Ca₂PdZn₃ (R3̄m); DFT (r2SCAN) (remark: metallic, and in good metals electrons carry most of the heat); κe (Wiedemann–Franz, 300 K) 45 W/(m·K); bulk-to-shear modulus ratio 2.22; vl 4.38 km s⁻¹; shear sound velocity 2.32 km s⁻¹; average elastic wave velocity vm 2.59 km s⁻¹; Debye temperature θD 289 K; minimum lattice thermal conductivity κ_min 0.70 W/(m·K)
Pd₄CuGaAs (P4/mmm); DFT (r2SCAN) (remark: metallic, and in good metals electrons carry most of the heat); κe at 300 K (Wiedemann–Franz, PBEsol) 44 W/(m·K); bulk-to-shear modulus ratio 3.93; vl 4.61 km s⁻¹; shear sound velocity 2.01 km s⁻¹; average elastic wave velocity vm 2.27 km s⁻¹; Debye temperature θD 274 K; minimum lattice thermal conductivity κ_min 0.79 W/(m·K)
Y2RhSi3 (P63/mmc); DFT (r2SCAN) (remark: metallic, and in good metals electrons carry most of the heat); κe (Wiedemann–Franz, 300 K) 21 W/(m·K); bulk-to-shear modulus ratio 1.48; vl 6.33 km s⁻¹; shear sound velocity 3.77 km s⁻¹; average elastic wave velocity vm 4.18 km s⁻¹; Debye temperature θD 466 K; minimum lattice thermal conductivity κ_min 1.1 W/(m·K)
ZrRhAl₅ (P4/mmm); DFT (r2SCAN) (remark: metallic, and in good metals electrons carry most of the heat); κe (Wiedemann–Franz, 300 K) 67 W/(m·K); bulk-to-shear modulus ratio 1.56; vl 7.01 km s⁻¹; shear sound velocity 4.12 km s⁻¹; average elastic wave velocity vm 4.57 km s⁻¹; Debye temperature θD 530 K; minimum lattice thermal conductivity κ_min 1.3 W/(m·K)
Y₄Rh₃Pd (P4/mmm); DFT (r2SCAN) (remark: metallic, and in good metals electrons carry most of the heat); κe (Wiedemann–Franz, 300 K) 81 W/(m·K); bulk-to-shear modulus ratio 3.33; vl 4.44 km s⁻¹; shear sound velocity 2.06 km s⁻¹; average elastic wave velocity vm 2.31 km s⁻¹; Debye temperature θD 253 K; minimum lattice thermal conductivity κ_min 0.64 W/(m·K)
TiZn₂Ga (P4/mmm); DFT (r2SCAN) (remark: metallic, and in good metals electrons carry most of the heat); κe (Wiedemann–Franz, 300 K) 69 W/(m·K); bulk-to-shear modulus ratio 1.51; vl 5.61 km s⁻¹; shear sound velocity 3.33 km s⁻¹; average elastic wave velocity vm 3.69 km s⁻¹; Debye temperature θD 449 K; minimum lattice thermal conductivity κ_min 1.1 W/(m·K)
V3W5 (P4/mmm); DFT (r2SCAN) (remark: metallic, and in good metals electrons carry most of the heat); κe (Wiedemann–Franz, 300 K) 140 W/(m·K); bulk-to-shear modulus ratio 2.76; vl 5.20 km s⁻¹; shear sound velocity 2.57 km s⁻¹; average elastic wave velocity vm 2.89 km s⁻¹; Debye temperature θD 350 K; minimum lattice thermal conductivity κ_min 0.95 W/(m·K)
Sc₃Ge₂S (Immm); DFT (r2SCAN) (remark: metallic, and in good metals electrons carry most of the heat); κe (Wiedemann–Franz, 300 K) 26 W/(m·K); bulk-to-shear modulus ratio 2.49; vl 5.50 km s⁻¹; shear sound velocity 2.81 km s⁻¹; average elastic wave velocity vm 3.15 km s⁻¹; Debye temperature θD 346 K; minimum lattice thermal conductivity κ_min 0.84 W/(m·K)
BaSn (Cmcm); DFT (r2SCAN) (remark: metallic, and in good metals electrons carry most of the heat); κe (Wiedemann–Franz, 300 K) 11 W/(m·K); bulk-to-shear modulus ratio 1.70; vl 3.20 km s⁻¹; shear sound velocity 1.84 km s⁻¹; average elastic wave velocity vm 2.04 km s⁻¹; Debye temperature θD 178 K; minimum lattice thermal conductivity κ_min 0.33 W/(m·K)
YZnSn₂ (P4/nmm); DFT (r2SCAN) (remark: metallic, and in good metals electrons carry most of the heat); κe at 300 K (Wiedemann–Franz, PBEsol+SOC) 23 W/(m·K); bulk-to-shear modulus ratio 1.93; vl 4.02 km s⁻¹; shear sound velocity 2.22 km s⁻¹; average elastic wave velocity vm 2.48 km s⁻¹; Debye temperature θD 258 K; minimum lattice thermal conductivity κ_min 0.58 W/(m·K)
TbAl2 (Fd-3m); DFT (r2SCAN) (remark: metallic, and in good metals electrons carry most of the heat); κe (Wiedemann–Franz, 300 K) 16 W/(m·K); bulk-to-shear modulus ratio 1.32; vl 5.45 km s⁻¹; shear sound velocity 3.35 km s⁻¹; average elastic wave velocity vm 3.69 km s⁻¹; Debye temperature θD 404 K; minimum lattice thermal conductivity κ_min 0.91 W/(m·K)
TiTa2Si6 (C222); DFT (r2SCAN) (remark: metallic, and in good metals electrons carry most of the heat); κe (Wiedemann–Franz, 300 K) 52 W/(m·K); bulk-to-shear modulus ratio 1.21; vl 7.14 km s⁻¹; shear sound velocity 4.48 km s⁻¹; average elastic wave velocity vm 4.93 km s⁻¹; Debye temperature θD 606 K; minimum lattice thermal conductivity κ_min 1.5 W/(m·K)
Ti₃Mo₂ (R3̄m); DFT (r2SCAN) (remark: metallic, and in good metals electrons carry most of the heat); κe (Wiedemann–Franz, 300 K) 13 W/(m·K); bulk-to-shear modulus ratio 2.69; vl 5.87 km s⁻¹; shear sound velocity 2.93 km s⁻¹; average elastic wave velocity vm 3.29 km s⁻¹; Debye temperature θD 387 K; minimum lattice thermal conductivity κ_min 1.0 W/(m·K); vs expt.: Ti0.6Mo0.4 (alloy, bcc (β), Im-3m): Debye temperature = 365 K (calorimetric, low-temperature specific heat)
BaPtGe (P213); DFT (r2SCAN) (remark: metallic, and in good metals electrons carry most of the heat); κe (Wiedemann–Franz, 300 K) 20 W/(m·K); bulk-to-shear modulus ratio 2.95; vl 3.52 km s⁻¹; shear sound velocity 1.70 km s⁻¹; average elastic wave velocity vm 1.91 km s⁻¹; Debye temperature θD 192 K; minimum lattice thermal conductivity κ_min 0.44 W/(m·K)
NiRuGaAl (Pmmm); DFT (r2SCAN) (remark: metallic, and in good metals electrons carry most of the heat); κe (Wiedemann–Franz, 300 K) 130 W/(m·K); bulk-to-shear modulus ratio 1.85; vl 6.44 km s⁻¹; shear sound velocity 3.61 km s⁻¹; average elastic wave velocity vm 4.02 km s⁻¹; Debye temperature θD 514 K; minimum lattice thermal conductivity κ_min 1.4 W/(m·K)
Pd₃Cu (I4/mmm); DFT (r2SCAN) (remark: metallic, and in good metals electrons carry most of the heat); κe (Wiedemann–Franz, 300 K) 48 W/(m·K); bulk-to-shear modulus ratio 3.49; vl 4.69 km s⁻¹; shear sound velocity 2.13 km s⁻¹; average elastic wave velocity vm 2.40 km s⁻¹; Debye temperature θD 296 K; minimum lattice thermal conductivity κ_min 0.85 W/(m·K)
Rb₃Au₇ (Cmmm); DFT (r2SCAN) (remark: metallic, and in good metals electrons carry most of the heat); κe (Wiedemann–Franz, 300 K) 21 W/(m·K); bulk-to-shear modulus ratio 3.18; vl 2.81 km s⁻¹; shear sound velocity 1.32 km s⁻¹; average elastic wave velocity vm 1.49 km s⁻¹; Debye temperature θD 147 K; minimum lattice thermal conductivity κ_min 0.33 W/(m·K)
SrZn (Cmcm); DFT (r2SCAN) (remark: metallic, and in good metals electrons carry most of the heat); κe (Wiedemann–Franz, 300 K) 23 W/(m·K); bulk-to-shear modulus ratio 2.70; vl 3.12 km s⁻¹; shear sound velocity 1.55 km s⁻¹; average elastic wave velocity vm 1.74 km s⁻¹; Debye temperature θD 165 K; minimum lattice thermal conductivity κ_min 0.35 W/(m·K)
Nb₂Ru₆B (Fm3̄m); DFT (r2SCAN) (remark: metallic, and in good metals electrons carry most of the heat); κe (Wiedemann–Franz, 300 K) 40 W/(m·K); bulk-to-shear modulus ratio 2.04; vl 6.66 km s⁻¹; shear sound velocity 3.63 km s⁻¹; average elastic wave velocity vm 4.04 km s⁻¹; Debye temperature θD 503 K; minimum lattice thermal conductivity κ_min 1.4 W/(m·K)
Heusler Au₂HfIn; DFT (r2SCAN) (remark: metallic, and in good metals electrons carry most of the heat); κe (Wiedemann–Franz, 300 K) 39 W/(m·K); bulk-to-shear modulus ratio 5.55; vl 3.47 km s⁻¹; shear sound velocity 1.32 km s⁻¹; average elastic wave velocity vm 1.50 km s⁻¹; Debye temperature θD 167 K; minimum lattice thermal conductivity κ_min 0.48 W/(m·K)
LaNiCuZn (R3m); DFT (r2SCAN) (remark: metallic, and in good metals electrons carry most of the heat); κe (Wiedemann–Franz, 300 K) 21 W/(m·K); bulk-to-shear modulus ratio 3.00; vl 4.04 km s⁻¹; shear sound velocity 1.94 km s⁻¹; average elastic wave velocity vm 2.18 km s⁻¹; Debye temperature θD 245 K; minimum lattice thermal conductivity κ_min 0.63 W/(m·K)
SrCaPtAl (R3m); r2SCAN+rVV10 (remark: metallic, and in good metals electrons carry most of the heat); r²SCAN Wiedemann-Franz electronic thermal conductivity κel at 300 K 24 W/(m·K); bulk-to-shear modulus ratio 4.21; vl 2.91 km s⁻¹; shear sound velocity 1.23 km s⁻¹; average elastic wave velocity vm 1.40 km s⁻¹; Debye temperature θD 132 K; minimum lattice thermal conductivity κ_min 0.30 W/(m·K)
Y₃ZnAl₃Si₂ (P6̄2m); DFT (r2SCAN) (remark: metallic, and in good metals electrons carry most of the heat); κe (Wiedemann–Franz, 300 K) 16 W/(m·K); bulk-to-shear modulus ratio 1.58; vl 6.08 km s⁻¹; shear sound velocity 3.56 km s⁻¹; average elastic wave velocity vm 3.95 km s⁻¹; Debye temperature θD 436 K; minimum lattice thermal conductivity κ_min 1.0 W/(m·K)
HoAu₃Al₇ (R3̄c); DFT (r2SCAN) (remark: metallic, and in good metals electrons carry most of the heat); κe (Wiedemann–Franz, 300 K) 41 W/(m·K); bulk-to-shear modulus ratio 1.65; vl 5.08 km s⁻¹; shear sound velocity 2.94 km s⁻¹; average elastic wave velocity vm 3.27 km s⁻¹; Debye temperature θD 373 K; minimum lattice thermal conductivity κ_min 0.90 W/(m·K)